Crystal & Symmetry & System & Theory & Remark & Result \\
\hline
AuCu$_{2}$Sn$_{3}$ & P-3m1 & - & DFT-PBEsol & without LO-TO splitting & highest zone-center phonon frequency 233 cm⁻¹ \\
In5PAs4 & Imm2 & - & HSE03 & - & calculated smallest direct gap 0.429 eV \\
YGa$_{3}$Al$_{2}$ & P-3m1 & - & HSE12 & - & density of states within about 0.2 eV of the Fermi level 0.162 states/eV per atom \\
Sr$_{2}$Rh$_{4}$Sn$_{3}$Bi & P-4m2 & neutral V$_{Sn}$ defect (4-fold site), 30-atom cell & hybrid DFT (HSE06) & - & density of states within about 0.4 eV of the Fermi level 0.459 states/eV per atom \\
HfRhAs & Pnma & Ga$_{As}$ defect, 1 in 8 & optB88-vdW & - & density of states within about 0.4 eV of the Fermi level 0.427 states/eV per atom \\
ScHf$_{2}$Zn$_{9}$ & C2/m & - & DFT-PBEsol & - & formation energy -0.25 eV per atom \\
LiIn2BiSe2 & I-4m2 & - & hybrid DFT (HSE06) & - & volume 30.0 Å³ per atom \\
Sr$_{3}$IrO$_{6}$ & C2/m & - & DFT (LDA) & - & density of states within about 0.4 eV of the Fermi level 0.541 states/eV per atom; spin polarisation near the Fermi level 7.66 %; largest spin moment on one atom 0.910 μB \\
Zr$_{2}$PbC(11-20) surface & P6$_{3}$/mmc & 6.7 Å film & DFT-PBEsol & - & density of states within about 0.2 eV of the Fermi level 0.736 states/eV per atom \\
La$_{2}$GaTe & Cmcm & Cd$_{Ga}$ defect, 1 in 8 & DFT (r2SCAN) & - & substitution energy 0.85 eV \\
TiSi2C3 & Imm2 & (010) surface, 9.6 Å film & hybrid DFT (HSE06) & - & calculated smallest direct gap 1.044 eV \\
Cd4HgSTe4 & R3m & Br substituting for S, 1 in 4 & MS-B86bl & - & calculated gap between filled and empty levels 0.000 eV \\
BeZn$_{3}$Te$_{2}$S$_{2}$ & Cmm2 & - & DFT (r2SCAN) & - & mean electron effective mass 0.24 electron masses \\
Ti$_{2}$Co$_{3}$Si(10-10) surface & P6$_{3}$/mmc & 4.1 Å film & hybrid DFT (HSE06) & - & work function 4.09 eV \\
ScZrZn2 & Cmcm & (010) surface, 4.7 Å film & PET-OMAD-S (machine-learned potential) & - & surface energy 1.46 J/m² \\
Y$_{2}$SnC & R-3m & - & PET-OMat-S (machine-learned potential) & - & formation energy -0.60 eV per atom \\